Task: estimate the r2SCAN-D4/SMD//B3LYP-D4 with 12 explicit outer waters result for the equilibrium in water between reactants [CrO2(O2)(OH)]⁻ + H2O2 and products [CrO(O2)2(OH)]⁻ + H2O (ligand, in any protonation state: peroxide) (remark: not checked against measurements, and ωB97M-V/SMD's mean absolute error on binding constants is 1.8 log units).
Answer: log10(K_eq) at T = 25 °C 5.6

Task: estimate the ωB97M-V/SMD//B3LYP-D4 with 12 explicit outer waters plus a DLPNO-CCSD(T) correction found without them result for the aqueous-phase ligand exchange between [B(OH)3] and C6H6O2 yielding [B(C6H5O2)(OH)2] + H2O (ligand, in any protonation state: catecholate) (remark: not checked against measurements, and ωB97M-V/SMD's mean absolute error on binding constants is 1.8 log units).
Answer: log10(K_eq) at T = 25 °C -1.7